Compound & Case & Method & Remark & Core-level Ti 2p3/2 binding-energy shift (relative to the substrate's own line) [eV] & Initial-state part of the Ti 2p3/2 shift (relative to the substrate's own line) [eV] & Final-state (screening) part of the Ti 2p3/2 shift (relative to the substrate's own line) [eV] \\
\hline
clean TiN(100) & surface Ti atom (bonded to 5 N, and to N of the adsorbate; 0.1 Å below the adsorbate-free surface's top heavy atom) beside intact adsorbed aniline, areal coverage of 0.86 per square nanometer & r2SCAN ΔSCF on r2SCAN+rVV10 geometries & its lab check passed, but had no case like this & 0.10 & 0.18 & -0.08 \\